[HSE06] trigonal Sr9Pb3O2 (P-3m1): calculated minimum direct band gap = 0.33 eV, bandgap calculated with spin–orbit coupling (SOC) = 0.00 eV
[HSE06] cubic ordered In0.25Al0.75As (P-43m): calculated minimum direct band gap = 2.18 eV, bandgap calculated with spin–orbit coupling (SOC) = 2.06 eV
[HSE06] rhombohedral CaHgO2 (R-3m): calculated minimum direct band gap = 4.25 eV, bandgap calculated with spin–orbit coupling (SOC) = 3.74 eV
[HSEsol] cubic Ba2MgTeO6 (Fm-3m): calculated minimum direct band gap = 4.29 eV, volumetric mass density = 6.66 g/cm3, signed distance to the hull of all other phases (positive above) = -82 meV per atom
[HSE06] orthorhombic Te2SO7 (Pmn21): calculated minimum direct band gap = 4.98 eV
[HSE06] hexagonal ErNbN2 (P63/mmc) (remark: 4f levels left out): calculated minimum direct band gap = 0.76 eV, bandgap calculated with spin–orbit coupling (SOC) = 0.48 eV
[HSE06] ZnBeSi2N4 (Pc): calculated minimum direct band gap = 5.98 eV
[HSE06] hexagonal SrTa4O11 (P6322): calculated minimum direct band gap = 5.21 eV, bandgap calculated with spin–orbit coupling (SOC) = 4.88 eV
[HSE06] delafossite YCuO2 (R-3m): calculated minimum direct band gap = 4.01 eV, bandgap calculated with spin–orbit coupling (SOC) = 3.90 eV [experimental value: YCuO2 (phase not stated): optical gap = 3.5 eV]
[HSE06] tetragonal ordered K0.5Li0.5Te (I-4m2): calculated minimum direct band gap = 1.12 eV, bandgap calculated with spin–orbit coupling (SOC) = 0.84 eV
[HSE06] monoclinic ZnAu2F8 (P21/c): calculated minimum direct band gap = 4.00 eV
[HSE06] tetragonal Sb3O2S3 (I4/mmm): calculated minimum direct band gap = 0.43 eV, bandgap calculated with spin–orbit coupling (SOC) = 0.26 eV